| crystal | case | functional | remark | (2+/+) defect level above the top of the valence band [eV] | (2+/+) defect level below the bottom of the conduction band [eV] |
|---|---|---|---|---|---|
| monoclinic hafnium oxide | Va_O–Va_O, 4-fold Hf-coordinated O site (mean distance 2.20 Å) and 3-fold Hf-coordinated O site (mean distance 2.08 Å), total magnetic moment 0 μB for q = +2 and 1 μB for q = +1, metastable configuration for q = +2 | DFT-HSE06 | the pair isn't bound at some charges | 3.63 | 2.09 |